vdW-DF-cx predicts that RbTi2P3O12 in R-3c, rhombohedral has an E_form of -2.64 eV/atom.